First-principles data

According to HSE06, orthorhombic Ti3NbMn4 (Fmmm) (remark: doubtful: it includes the strain energy of another functional's geometry) has a formation energy from the elements of 0.56 eV per atom. According to PBEsol, Co3Ni3Ge2Si4 (Pm) has a formation energy from the elements of -0.44 eV per atom. At the LDA level, monoclinic C4H10N4S2 (P21/c) (remark: doubtful: it includes the strain energy of another functional's geometry) shows a formation energy from the elements of -0.28 eV per atom. At the SOGGA level, Fe7TlN2 (P4/mmm) shows a formation energy from the elements of -0.07 eV per atom. According to SCAN, Cd2SnSiAs4 (Aem2) (remark: doubtful: it includes the strain energy of another functional's geometry) has a formation energy from the elements of -0.13 eV per atom. According to BEEF-vdW, orthorhombic Mn2NiSn3 (Cmmm) has a formation energy from the elements of -0.02 eV per atom. According to r²SCAN-L, trigonal IrCo5Ni4 (P3m1) (remark: doubtful: it includes the strain energy of another functional's geometry) has a formation energy from the elements of 0.06 eV per atom. At the HSE06 level, Hf4WC2N3 (I4mm) (remark: doubtful: it includes the strain energy of another functional's geometry) shows a formation energy from the elements of -1.22 eV per atom. According to rev-vdW-DF2, TiSHCl (R3m) has a formation energy from the elements of -1.28 eV per atom. At the PET-OMAD-S (machine-learned potential) level, monoclinic Ge3C4 (C2/m) shows a formation energy from the elements of 0.56 eV per atom. According to r2SCAN, trigonal Cs2FeF6 (P-3m1) (spins ferromagnetic) (remark: doubtful: it includes the strain energy of another functional's geometry) has a formation energy from the elements of -2.70 eV per atom. According to optB86b-vdW, hexagonal MgCdCl2 (P63/mmc) has a formation energy from the elements of -1.41 eV per atom. According to r²SCAN+rVV10, monoclinic GaNBr (C2/m) has a formation energy from the elements of -0.41 eV per atom. At the MACE-MPA-0 (machine-learned potential) level, orthorhombic V5Co (Cmmm) shows a formation energy from the elements of -0.10 eV per atom. At the vdW-DF-cx level, HfRu3N4 (C2/m) shows a formation energy from the elements of -0.37 eV per atom. At the MS2 level, hexagonal SnGe (P63mc) (remark: doubtful: it includes the strain energy of another functional's geometry) shows a formation energy from the elements of 0.05 eV per atom. According to LDA, cubic TiTaFePt (F-43m) has a formation energy from the elements of -0.38 eV per atom. At the PET-OMAD-S (machine-learned potential) level, orthorhombic Ag2MgSiS4 (Pmn21) shows a formation energy from the elements of -0.67 eV per atom. At the r2SCAN level, tetragonal Sc2Cu9Ga (P4/mmm) shows a formation energy from the elements of -0.07 eV per atom. At the HSE06 level, cubic TaCu3 (Fm-3m) (remark: doubtful: it includes the strain energy of another functional's geometry) shows a formation energy from the elements of 0.19 eV per atom. At the SevenNet-l3i5 (machine-learned potential) level, BaSr4Y4 (I4/mmm) shows a formation energy from the elements of 0.23 eV per atom. At the PBEsol level, tetragonal InPtAu6 (I4/mmm) shows a formation energy from the elements of -0.10 eV per atom. According to optPBE-vdW, hexagonal V3MnGa2C2 (P-6m2) (remark: doubtful: it includes the strain energy of another functional's geometry) has a formation energy from the elements of -0.44 eV per atom. According to SG4, PdHF6 (C2/m) (remark: doubtful: it includes the strain energy of another functional's geometry) has a formation energy from the elements of -1.09 eV per atom. At the BEEF-vdW level, triclinic C9H7Sb3 (P-1) (remark: doubtful: it includes the strain energy of another functional's geometry) shows a formation energy from the elements of 0.37 eV per atom. According to PET-OMat-S (machine-learned potential), tetragonal NbIrGe (P-42m) has a formation energy from the elements of -0.37 eV per atom. According to r2SCAN, tetragonal barium titanate has a formation energy from the elements of -3.41 eV per atom. As measured, it has a formation enthalpy of -1659.8 kJ/mol (298 K). At the LDA level, tetragonal MgNiN (P4/mmm) (remark: doubtful: it includes the strain energy of another functional's geometry) shows a formation energy from the elements of -0.58 eV per atom. According to r²SCAN+rVV10, Cr3Sn (Pm-3n) has a formation energy from the elements of 0.46 eV per atom. According to PBEsol, trigonal CsGeBiI6 (P-31m) has a formation energy from the elements of -0.81 eV per atom. According to MS2, trigonal PtAuPb2 (P-3m1) has a formation energy from the elements of -0.16 eV per atom. According to optB88-vdW, orthorhombic C2H6IN (Pbca) has a formation energy from the elements of -0.08 eV per atom.